Simulation summary

r²SCAN+rVV10 gives Te (space group Pm-3m) a density of 6.62 g/cm³, a cohesive energy of 2.42 eV/atom and a states at Fermi level of 0.547 per eV per atom. As measured, Te (P3121) has a cohesive energy of 197 kJ/mol (heat of atomisation). As measured, Te (hexagonal-rhombohedral, P3121) has a density of 6.25 g/cm³.
r2SCAN predicts that LiSm9Ir4O24 (space group I41) has a density of 8.36 g/cm³ and an energy above competing phases of 47 meV/atom.
r2SCAN predicts that As2O5 (space group P41212) has a density of 4.43 g/cm³, an energy above competing phases of -141 meV/atom and a cohesive energy of 4.01 eV/atom. Measurements on As2O5 (P212121) find a cohesive energy of 4.0329 eV per atom (0 K). Measurements on As2O5 (amorphous) find a density of 4.32 g/cm³ (298 K).
r²SCAN+rVV10 predicts that Be9Sb2SiTe8 (space group Pmm2) has a density of 4.99 g/cm³, an energy above competing phases of 57 meV/atom and a cohesive energy of 3.58 eV/atom.
r²SCAN+U gives ordered W0.5Mo0.5O3 (space group Fm-3m) a density of 5.72 g/cm³ and an energy above competing phases of 77 meV/atom.
r²SCAN+rVV10 gives K2TeS2 (space group Cmc21) a density of 3.13 g/cm³, an energy above competing phases of -27 meV/atom and a cohesive energy of 3.08 eV/atom.
r2SCAN predicts that FeBe2Al4 (space group Cmmm) has a density of 3.38 g/cm³, a cohesive energy of 3.89 eV/atom and a states at Fermi level of 0.172 per eV per atom.
r2SCAN gives VBO4 (space group P-43n) a density of 1.98 g/cm³, an energy above competing phases of 33 meV/atom and a cohesive energy of 6.14 eV/atom.
r2SCAN predicts that Nb15Si4N21 (space group P-6m2) has a density of 6.93 g/cm³, an energy above competing phases of 40 meV/atom, a cohesive energy of 6.67 eV/atom and a states at Fermi level of 0.19 per eV per atom.
r2SCAN predicts that TiGaAl2 (space group I4/mmm) has a density of 4.56 g/cm³, an energy above competing phases of -2 meV/atom, a cohesive energy of 4.12 eV/atom and a states at Fermi level of 0.36 per eV per atom.
r2SCAN gives CaRe2Ge2 (space group I4/mmm) a density of 10.20 g/cm³, an energy above competing phases of 220 meV/atom, a cohesive energy of 5.10 eV/atom and a states at Fermi level of 0.65 per eV per atom.
r2SCAN gives tetragonal WSi2 (space group I4/mmm) a density of 9.90 g/cm³, an energy above competing phases of -101 meV/atom, a cohesive energy of 6.08 eV/atom and a states at Fermi level of 0.06 per eV per atom. In the lab, it shows a density of 9870 kg/m³ (C11b).
r2SCAN gives KBa3Ta4O12 (space group Im-3m) a density of 8.43 g/cm³, an energy above competing phases of 14 meV/atom, a cohesive energy of 6.76 eV/atom and a states at Fermi level of 0.20 per eV per atom.
r2SCAN predicts that LiGaTiGeO6 (space group P1) has a density of 4.72 g/cm³ and a cohesive energy of 5.38 eV/atom.
r2SCAN predicts that CoRuP (space group P4/nmm) has a density of 8.38 g/cm³, an energy above competing phases of 140 meV/atom, a cohesive energy of 5.15 eV/atom and a states at Fermi level of 0.83 per eV per atom.
r²SCAN+rVV10 gives ordered Sn0.25Ge0.75Se (space group R3m) a density of 5.63 g/cm³, an energy above competing phases of 63 meV/atom and a cohesive energy of 3.55 eV/atom.
r2SCAN gives Y5NiSe4 (space group I4/m) a density of 5.69 g/cm³, an energy above competing phases of 33 meV/atom, a cohesive energy of 5.25 eV/atom and a states at Fermi level of 0.53 per eV per atom.
r²SCAN+rVV10 predicts that LiIn3Ta2O6 (space group P63/mcm) has a density of 7.46 g/cm³, an energy above competing phases of 144 meV/atom, a cohesive energy of 5.77 eV/atom and a states at Fermi level of 0.20 per eV per atom.
r2SCAN predicts that Mg2NbB6 (space group P6/mmm) has a density of 4.03 g/cm³, an energy above competing phases of 10 meV/atom, a cohesive energy of 5.62 eV/atom and a states at Fermi level of 0.20 per eV per atom.
PBEsol gives Be9O6N2 (space group P63/mmc) a density of 2.91 g/cm³ and an energy above competing phases of 35 meV/atom.
r2SCAN gives GaVO4 (space group R3c) a density of 3.41 g/cm³, an energy above competing phases of 26 meV/atom and a cohesive energy of 5.45 eV/atom.
r2SCAN gives BaCaPCl (space group R3m) a density of 3.33 g/cm³, an energy above competing phases of 43 meV/atom and a cohesive energy of 4.12 eV/atom.
r2SCAN gives MgAl3GeN5 (space group P21) a density of 3.78 g/cm³, an energy above competing phases of 12 meV/atom and a cohesive energy of 5.29 eV/atom.
r2SCAN predicts that Re4O (space group P-3m1) has a density of 18.31 g/cm³, a cohesive energy of 7.10 eV/atom and a states at Fermi level of 0.435 per eV per atom.
r²SCAN+rVV10 gives MgIrBi (space group F-43m) a density of 10.94 g/cm³, a cohesive energy of 4.15 eV/atom and a states at Fermi level of 0.67 per eV per atom.
r²SCAN+U predicts that CrHfSbO6 (space group Pnc2) has a density of 7.36 g/cm³ and an energy above competing phases of 46 meV/atom.
PBEsol gives NaLa6Pb (space group P4/mmm) a density of 6.80 g/cm³, an energy above competing phases of 132 meV/atom and a states at Fermi level of 1.58 per eV per atom.
PBEsol predicts that B20 MnSi (space group P213) has a density of 6.17 g/cm³, an energy above competing phases of -72 meV/atom and a states at Fermi level of 0.69 per eV per atom. As measured, MnSi (P213) has a density of 5.9 g/cm³ (given as specific gravity).
r2SCAN gives alpha-MnS (space group Fm-3m) a density of 4.19 g/cm³, an energy above competing phases of 45 meV/atom and a cohesive energy of 4.17 eV/atom. In the lab, it shows a density of 4 g/cm³ and a cohesive energy of 773 kJ/mol (heats of formation).
r2SCAN gives K2In2As3 (space group C2/m) a density of 3.92 g/cm³, an energy above competing phases of 97 meV/atom and a cohesive energy of 2.64 eV/atom.
r2SCAN gives CaSc2Se3 (space group P-3m1) a density of 4.61 g/cm³, an energy above competing phases of 33 meV/atom, a cohesive energy of 4.92 eV/atom and a states at Fermi level of 0.37 per eV per atom.
r2SCAN predicts that MgTiAs2O6 (space group P3m1) has a density of 3.90 g/cm³, an energy above competing phases of 119 meV/atom and a cohesive energy of 5.07 eV/atom.